Computed values

Crystal	Symmetry	Functional	Result	measured
Ta2O5	Pmmn	DFT-r2SCAN	shear modulus 62 GPa; Young's modulus 168 GPa	Ta2O5 (phase not stated): shear modulus 58 GPa (effective C44 of textured sputtered film, surface acoustic waves), Young's modulus 117 GPa (solid (dense) thin film)
Ge2Te3	P-3m1	optB86b-vdW	density 6.40 g/cm³; energy above competing phases 45 meV/atom; states at Fermi level 0.45 per eV per atom	-